Formula  System  Functional  Remark  Result
gaseous RhCp(CO)2  -  PBE0-D3(BJ)  -  μ 2.77 D; ε_HOMO -6.05 eV; theoretical H-L gap 4.96 eV; zero-point vibrational energy 266.1 kJ/mol; S°_298 407 J/(mol K); harmonic frequency of the strongest IR band 2085 cm-1
gaseous TaCl2Br2  name: dibromodichlorotantalum  ωB97M-V without VV10//ωB97X-D3(BJ)  -  dipole moment μ 0.14 D
gaseous Pd(C12H28NP2Te2)2 (C12H28NP2Te2 has SMILES CC(C)P(=[Te])(N=P([Te-])(C(C)C)C(C)C)C(C)C)  from the crystal with space group P-1, 1 formula unit per primitive cell  rev-vdW-DF2  -  μ 0.00 D; mean bond length ⟨d(Pd–Te)⟩ 2.632 Å
gaseous AlMe(SiH3)  name: methyl(silyl)aluminium  ωB97M-V without VV10//ωB97X-D3(BJ)  -  dipole moment μ 1.18 D
gaseous SiHI2N(CH3)2  -  ωB97X-D3(BJ)  -  μ 2.42 D
gaseous Li(dmp)  dmp: 3-dimethylaminopropyl  PBE0-D3(BJ)  -  μ 5.27 D; ε_HOMO -4.24 eV; theoretical H-L gap 3.63 eV; zero-point vibrational energy 437.0 kJ/mol; S°_298 369 J/(mol K); harmonic frequency of the strongest IR band 2987 cm-1
single gas-phase pair of neutral Fe and Os atoms  sign convention: + for a positive Os end, state: lowest found  scalar-relativistic r2SCAN  -  dipole moment at a separation of 0.3 Å -0.76 D; dipole moment at a separation of 0.35 Å -0.34 D; dipole moment at a separation of 0.4 Å -1.65 D; dipole moment at a separation of 0.45 Å -1.09 D; dipole moment at a separation of 0.5 Å -0.76 D; dipole moment at a separation of 0.6 Å 5.03 D
gaseous Ir(chd)Cl  chd: 1,3-cyclohexadiene  ωB97X-D3(BJ)  -  μ 4.55 D
single gas-phase pair of neutral Cu and La atoms  sign convention: + for a positive La end, state: lowest found  scalar-relativistic r2SCAN  -  dipole moment at a separation of 0.3 Å 0.97 D; dipole moment at a separation of 0.35 Å 0.89 D; dipole moment at a separation of 0.4 Å 0.44 D; dipole moment at a separation of 0.45 Å 0.16 D; dipole moment at a separation of 0.5 Å -0.45 D; dipole moment at a separation of 0.6 Å 1.31 D
gaseous RuOF4  -  PBE0-D3(BJ)  -  molecular dipole moment 2.13 D; ε_HOMO -9.73 eV; theoretical H-L gap 4.21 eV; ZPE 35.1 kJ/mol; absolute entropy at 298 K and standard pressure 332 J/(mol K)
gaseous ZrCl3  name: zirconium trichloride  ωB97M-V without VV10//ωB97X-D3(BJ)  -  dipole moment μ 0.01 D
gaseous RhI  -  PBE0-D3(BJ)  spin-orbit coupling is treated only roughly  μ 4.78 D; ε_HOMO -6.39 eV; theoretical H-L gap 2.98 eV; zero-point vibrational energy 1.3 kJ/mol; S°_298 269 J/(mol K); harmonic frequency of the strongest IR band 215 cm-1
gaseous Y(SH)2  name: bis(sulfanyl)yttrium  ωB97M-V without VV10//ωB97X-D3(BJ)  -  dipole moment μ 3.25 D
gaseous In(tBu)3  -  PBE0-D3(BJ)  -  μ 0.13 D; ε_HOMO -5.92 eV; theoretical H-L gap 4.85 eV; zero-point vibrational energy 946.5 kJ/mol; S°_298 591 J/(mol K); harmonic frequency of the strongest IR band 2979 cm-1
gaseous InMe2(NMe2)  -  PBE0-D3(BJ)  -  μ 0.87 D; ε_HOMO -5.61 eV; theoretical H-L gap 5.03 eV; zero-point vibrational energy 398.9 kJ/mol; S°_298 428 J/(mol K); harmonic frequency of the strongest IR band 2950 cm-1
single gas-phase pair of neutral Fe and Ba atoms  sign convention: + for a positive Ba end, state: lowest found  scalar-relativistic r2SCAN  -  dipole moment at a separation of 2.2 Å 6.10 D
single gas-phase pair of neutral Al and Cs atoms  sign convention: + for a positive Cs end, state: lowest found  scalar-relativistic r2SCAN  -  dipole moment at a separation of 0.6 Å 4.08 D; dipole moment at a separation of 0.7 Å 4.04 D; dipole moment at a separation of 0.8 Å 2.59 D; dipole moment at a separation of 0.9 Å 3.71 D; dipole moment at a separation of 1 Å 4.12 D; dipole moment at a separation of 1.1 Å 5.18 D
gaseous n-C4F9  name: nonafluorobutyl radical  ωB97M-V without VV10//ωB97X-D3(BJ)  -  dipole moment μ 0.50 D
gaseous Ni(C6H14NO)2 (C6H14NO has SMILES CN(C)C(C)(C)C[O-])  from the crystal with space group Pbca, 4 formula units per primitive cell  rev-vdW-DF2  -  μ 0.00 D; lowest harmonic vibrational frequency 36 cm-1; mean bond length ⟨d(Ni–O)⟩ 1.847 Å; mean bond length ⟨d(Ni–N)⟩ 1.944 Å
an isolated pair of neutral F and Mg atoms  lowest electronic state found, positive if the Mg end is positive  scalar-relativistic r2SCAN  -  dipole moment at a separation of 0.9 Å -1.62 D; dipole moment at a separation of 1 Å 0.48 D; dipole moment at a separation of 1.1 Å 0.91 D; dipole moment at a separation of 1.2 Å 1.15 D; dipole moment at a separation of 1.3 Å 1.43 D; dipole moment at a separation of 1.4 Å 1.74 D
gaseous Li(mmp)  mmp: 1-methoxy-2-methyl-2-propoxo  PBE0-D3(BJ)  -  μ 5.58 D; ε_HOMO -5.46 eV; theoretical H-L gap 4.80 eV; zero-point vibrational energy 417.9 kJ/mol; S°_298 392 J/(mol K); harmonic frequency of the strongest IR band 1151 cm-1
single gas-phase pair of neutral Ru and In atoms  sign convention: + for a positive In end, state: lowest found  scalar-relativistic r2SCAN  -  dipole moment at a separation of 0.8 Å -1.54 D; dipole moment at a separation of 0.9 Å -2.15 D; dipole moment at a separation of 1 Å -2.57 D; dipole moment at a separation of 1.1 Å -1.86 D; dipole moment at a separation of 1.2 Å -1.24 D; dipole moment at a separation of 1.3 Å -0.98 D
gaseous [ZnMeCl]2  -  PBE0-D3(BJ)  -  μ 0.01 D; ε_HOMO -7.71 eV; theoretical H-L gap 6.91 eV; zero-point vibrational energy 194.1 kJ/mol; S°_298 463 J/(mol K); harmonic frequency of the strongest IR band 265 cm-1
gaseous W(OiPr)6  -  PBE0-D3(BJ)  -  μ 1.41 D; ε_HOMO -7.34 eV; theoretical H-L gap 6.05 eV; zero-point vibrational energy 1550.6 kJ/mol; S°_298 863 J/(mol K); harmonic frequency of the strongest IR band 1021 cm-1
single gas-phase pair of neutral Cd and Bi atoms  sign convention: + for a positive Bi end, state: lowest found  scalar-relativistic r2SCAN  -  dipole moment at a separation of 2.6 Å 0.32 D; dipole moment at a separation of 2.8 Å 0.09 D
gaseous Sn(OtBu)  name: (tert-butoxo)tin  ωB97M-V without VV10//ωB97X-D3(BJ)  -  dipole moment μ 1.17 D
gaseous SiH(CH3)2(OCHO)  -  ωB97X-D3(BJ)  -  μ 1.24 D
single gas-phase pair of neutral Ar and Tl atoms  sign convention: + for a positive Tl end, state: lowest found  scalar-relativistic r2SCAN  -  dipole moment at a separation of 2.2 Å -2.74 D; dipole moment at a separation of 2.4 Å -2.09 D; dipole moment at a separation of 2.6 Å -1.54 D; dipole moment at a separation of 2.8 Å -1.11 D; dipole moment at a separation of 3 Å -0.79 D; dipole moment at a separation of 3.25 Å -0.51 D
single gas-phase pair of neutral Be and Ba atoms  sign convention: + for a positive Ba end, state: lowest found  scalar-relativistic r2SCAN  -  dipole moment at a separation of 1.5 Å 5.89 D; dipole moment at a separation of 1.6 Å 5.61 D; dipole moment at a separation of 1.8 Å 6.56 D; dipole moment at a separation of 2 Å 6.94 D; dipole moment at a separation of 2.2 Å 7.26 D; dipole moment at a separation of 2.4 Å 7.64 D
single gas-phase pair of neutral Fe and Sn atoms  sign convention: + for a positive Sn end, state: lowest found  scalar-relativistic r2SCAN  -  dipole moment at a separation of 2.2 Å -1.40 D
single gas-phase pair of neutral Co and Rb atoms  sign convention: + for a positive Rb end, state: lowest found  scalar-relativistic r2SCAN  -  dipole moment at a separation of 2 Å 6.15 D; dipole moment at a separation of 2.2 Å 6.53 D; dipole moment at a separation of 2.4 Å 6.80 D
gaseous TaH(CH3)2Cl2  -  ωB97X-D3(BJ)  -  μ 1.78 D